- aqueous Ge-H bond breaking on germanium (GeH(GeH3)2-H cluster) with H3PO4 as the etching species, extra explicit H2O: 3, etchant: 1 mol/L, pathway: direct, no adduct: ωB97M-V/SMD//B3LYP-D4 (remark: this method missed its lab check; the change with temperature is unreliable; ωB97M-V's barriers for Ge and SiGe are far above those from measured etch rates) Gibbs energy of activation at 80 °C taken as the largest increase from the reactants or any preceding minimum 161.3 kJ mol⁻¹, common logarithm of the transition-state theory (TST) rate per bond per second in 1 molar etchant at 80 °C -11.0, Gibbs energy of activation at 160 °C taken as the largest increase from the reactants or any preceding minimum 176.8 kJ mol⁻¹, common logarithm of the transition-state theory (TST) rate per bond per second in 1 molar etchant at 160 °C -8.4
- the reaction Al(CH3CH(CH2)CH3)3I* → Al(CH3CH(CH2)CH3)2I* + CH3CH(CH2)CH3* on Al-terminated Al3Ti(110): rev-vdW-DF2 TS Al···C distance (bond cleavage) 2.10 Å, modulus of the imaginary harmonic frequency of the transition structure on a rigid slab 11 cm-1, total net Bader charge of the adsorbed species in the TS geometry -0.95 e, zero-point energy correction to the forward activation energy -0.04 eV
- methylated a-SiO2 (SiOCH model) with 2.8 Si-CH3 and 1.4 OH per nm², reaction O-[C4H12NSi]* + Hf(NMe2)4 → O-Hf(NMe2)3* + [C4H12NSi]NMe2 (Hf(NMe2)4 = tetrakis(dimethylamido)hafnium) at a full inhibitor layer of bis(dimethylamino)dimethylsilane (bound by SiMe2(NMe2)2 + H* → SiC4H12N* + C2H7N; 0.7 per nm²), 1.45 nm² of surface per supercell: HSE06-D3(BJ)//r2SCAN+rVV10 (remark: not checked against measurements; one patch of a glass that a learned potential made; the slab may have a lower form) transition-state level, with the zero of energy at the separated reactants 1.37 eV, barrier height measured from the adsorbed state 2.31 eV, ΔEr for forming the adsorbed products from the non-interacting reactants -0.69 eV, overall energy change of reaction from isolated reactants to isolated products -0.54 eV
- wurtzite ZnO, Ag atom occupying a Zn lattice site, q = +1, S = 1, approx. Cs point group: r2SCAN on HSE06 geometries N↑ − N↓ summed over all Ag atoms 0.54 electrons, N↑ − N↓ summed over all O atoms 1.33 electrons, N↑ − N↓ summed over all Zn atoms 0.14 electrons
- tetragonal (P42/nmc) ZrO2 with Al on 6.25% of the cation sites, Y on 6.25% of the cation sites and compensating vacancies on 3.12% of the O sites, stress-free, one quasi-random Zr28Al2Y2O62 cell: r2SCAN+rVV10 (remark: this method missed its lab check; a more distorted form of the stress-free polar phase is lower) energy referenced to the polar Pca21 structure -58.3 meV per formula unit
- bare TiN(100), C atom (bonded to 3 H and C) of intact adsorbed SiMe3(OEt), coverage 0.86 per nm²: RPBE ΔSCF on r2SCAN+rVV10 geometries (remark: not checked against measurements; the hole is probably overscreened in this small cell) core-level C 1s binding-energy shift (relative to C bonded to 3 H and C in gaseous SiMe3(OEt), after adding the adsorbate-free surface's work function) -1.53 eV
- gaseous Sc(SiMe3)Cl2, name: dichloro(trimethylsilyl)scandium: ωB97X-D3(BJ) d(Sc–Si) 2.671 Å, r(Sc-Cl) (center to ligand) 2.287 Å, θ(Cl–Sc–Cl) 134 degrees, θ_Cl-Sc-Si 112 degrees
- gas-phase dissociative electron attachment e⁻ + SiH2(NMe2)2 → SiH2(NMe2)⁻ + NMe2: B2GP-PLYP-D3(BJ)//ωB97X-D3(BJ) (remark: not checked against measurements) thermochemical threshold Eth(0 K) 2.96 eV